NiSc₂Zn₃ [R3̄m]
functional: r2SCAN
unit cell dimension a: 5.095 Å
cell length c: 12.53 Å
calculated density: 6.094 g/cm^3
mean nearest-neighbour distance: 2.695 Å

HgLi₂Se₂ [I4/mmm]
functional: PBEsol
calculated density: 5.310 g/cm^3
mean nearest-neighbour distance: 2.555 Å
unit cell dimension a: 3.849 Å
cell length c: 15.72 Å
avg. NN distance at the Li site (5 neighbors): 2.736 Å

Cu₃S₃TaTe [R3m], sheared by +2.25% between the [0001] and [11̄00] axes
functional: PBEsol
remark: without LO-TO splitting
highest-frequency Γ mode without LO–TO splitting: 411 cm^-1

vacancy-ordered double perovskite Cl₆Rb₂W [Fm3̄m]
functional: PBEsol
lowest zone-center optical phonon frequency (negative if imaginary): 54.33 cm^-1